Calculated properties

the aqueous cleavage of the Ge-N bond of GeF3-NH2 (a cluster model of the oxidised surface of a nitride of Ge) by HF, 3 further explicit waters, etchant at 1 mol/L, associative path / LC-ωPBE-D3(BJ)/SMD//B3LYP-D4 (remark: this method missed its lab check) / Gibbs energy of the fourth transition state relative to the separated reactants (Ge-N breaks and 3 H transfers, 25 °C) -2.3 kJ/mol / Gibbs energy of the product complex relative to the separated reactants (25 °C) -93.2 kJ/mol
aqueous cleavage of the Si-N bond of Si(SiH3)2(NH2)-NHSiH3 (a cluster model of silicon-rich nitride) by water (helped by H3PO4), associative attack at 1 molar etchant, with 3 more water molecules included explicitly / r2SCAN-D4/SMD//B3LYP-D4 (remark: this method missed its lab check; in ωB97M-V/SMD it lies below a neighboring minimum, so is no barrier from that side) / Gibbs energy of the fourth transition state relative to the separated reactants (H transfer, 25 °C) -9.3 kJ/mol
Si–O bond cleavage in SiF₃-OGa(OH)₂(H₂O) (gallium silicate cluster model) by OH⁻ in aqueous solution, associative attack at 1 molar etchant, with 3 more water molecules included explicitly / PBE0-D3(BJ)/SMD//B3LYP-D4 (remark: this method missed its lab check; the vibrations don't confirm a saddle; includes the metal's uptake of water; the metal may hold too few waters; forms with a further bridge, which can be much lower, were left out) / Gibbs energy of the fourth transition state relative to the separated reactants (Si-O breaks and H transfer, 25 °C) -36.1 kJ/mol
H₃O⁺-assisted hydrolysis of the Ge–N bond of GeF₃-NH₂ (a model cluster for the oxidized germanium nitride surface) in water, associative attack at 1 molar etchant, with 3 more water molecules included explicitly / r2SCAN-D4/SMD//B3LYP-D4 (remark: this method missed its lab check) / Gibbs energy of the fourth transition state relative to the separated reactants (Ge-N breaks and 2 H transfers, 25 °C) 23.1 kJ/mol / Gibbs energy of the product complex relative to the separated reactants (25 °C) -73.4 kJ/mol
NH₃-assisted hydrolysis of the Si–N bond in the silicon nitride cluster model Si(NH₂)(OH)₂-NHSiH₃ in aqueous solution, associative attack at 1 molar etchant, with 3 more water molecules included explicitly / ωB97M-V/SMD//B3LYP-D4 (remark: this method missed its lab check) / Gibbs energy of the fourth transition state relative to the separated reactants (H transfer, 25 °C) 35.6 kJ/mol / Gibbs energy of the fourth intermediate relative to the separated reactants (adduct, 25 °C) 20.3 kJ/mol / Gibbs energy of the product complex relative to the separated reactants (25 °C) -3.0 kJ/mol
H₂O₂-driven scission of the Hf–O bond of Hf(OH)₃–OZr(OH)₃, a cluster model of doped or mixed HfO₂, in aqueous solution without O–O scission, 3 extra explicit H2O, [etchant] = 1 M, incoming ligand coordinates to the metal first / LC-ωPBE-D3(BJ)/SMD//B3LYP-D4 (remark: this method missed its lab check; includes the metal's uptake of water; the metal may hold too few waters; forms with a further bridge, which can be much lower, were left out) / Gibbs energy of the fourth transition state relative to the separated reactants (Hf-O breaks and H transfer, 25 °C) -49.3 kJ/mol / Gibbs energy of the product complex relative to the separated reactants (25 °C) -71.3 kJ/mol
aqueous-phase Si–N bond scission by F⁻/NH₄⁺ in the SiN_x model cluster Si(NH₂)F₂-N(SiH₃)₂, with 3 extra water molecules treated explicitly, 1 mol L⁻¹ preassembled etchant, via an associative pathway / ωB97M-V/C-PCM//B3LYP-D4 (remark: this method missed its lab check) / Gibbs energy of the fourth transition state relative to the separated reactants (H transfer, 25 °C) -20.5 kJ/mol / Gibbs energy of the fourth intermediate relative to the separated reactants (adduct, 25 °C) -32.4 kJ/mol / Gibbs energy of the fifth transition state relative to the separated reactants (Si-N breaks, 25 °C) -16.6 kJ/mol / Gibbs energy of the product complex relative to the separated reactants (25 °C) -73.0 kJ/mol
cleavage of the V–O bond by aqueous HF₂⁻ in the VO(OH)₂-OVO(OH)₂ cluster model of V₂O₅, 3 extra explicit H2O, [etchant] = 1 M, incoming ligand coordinates to the metal first / LC-ωPBE-D3(BJ)/SMD//B3LYP-D4 (remark: this method missed its lab check; includes the metal's uptake of water; the metal may hold too few waters; forms with a further bridge, which can be much lower, were left out) / Gibbs energy of the fourth transition state relative to the separated reactants (V-O breaks, 25 °C) 16.0 kJ/mol / Gibbs energy of the product complex relative to the separated reactants (25 °C) -4.4 kJ/mol
Si–O bond cleavage by H2O in the hafnium silicate cluster SiF₃-OHf(OH)₃ in aqueous solution, associative pathway in pure water, 3 extra explicit H2O / r2SCAN-D4/SMD//B3LYP-D4 (remark: this method missed its lab check; in ωB97M-V/SMD it lies below a neighboring minimum, so is no barrier from that side; includes the metal's uptake of water; the metal may hold too few waters; forms with a further bridge, which can be much lower, were left out) / Gibbs energy of the fourth transition state relative to the separated reactants (H transfer, 25 °C) -33.8 kJ/mol
aqueous cleavage of the Si-O bond of SiF3-OAl(OH)3⁻ (a cluster model of a silicate of Al) by water (helped by H3PO4), associative attack at 1 molar etchant, with 3 more water molecules included explicitly / LC-ωPBE-D3(BJ)/SMD//B3LYP-D4 (remark: this method missed its lab check; in ωB97M-V/SMD it lies below a neighboring minimum, so is no barrier from that side; includes the metal's uptake of water; the metal may hold too few waters; forms with a further bridge, which can be much lower, were left out) / Gibbs energy of the fourth transition state relative to the separated reactants (H transfer, 25 °C) -12.6 kJ/mol
the aqueous cleavage of the Si-N bond of Si(NH2)3-N(CH3)SiH3 (a cluster model of SiCN) by water, 3 further explicit waters, in pure water, associative path / LC-ωPBE-D3(BJ)/SMD//B3LYP-D4 (remark: this method missed its lab check; in ωB97M-V/SMD it lies below a neighboring minimum, so is no barrier from that side) / Gibbs energy of the fourth transition state relative to the separated reactants (H transfer, 25 °C) 19.8 kJ/mol
Ge–N bond cleavage in GeF₃-NH₂ (a cluster model of the oxidized germanium nitride surface) by F⁻ in aqueous solution, associative attack at 1 molar etchant, with 3 more water molecules included explicitly / PBE0-D3(BJ)/SMD//B3LYP-D4 (remark: this method missed its lab check) / Gibbs energy of the fourth transition state relative to the separated reactants (Ge-F forms, 25 °C) -25.3 kJ/mol / Gibbs energy of the fourth intermediate relative to the separated reactants (adduct, 25 °C) -94.9 kJ/mol / Gibbs energy of the fifth transition state relative to the separated reactants (Ge-N breaks, 25 °C) -24.5 kJ/mol / Gibbs energy of the product complex relative to the separated reactants (25 °C) -81.5 kJ/mol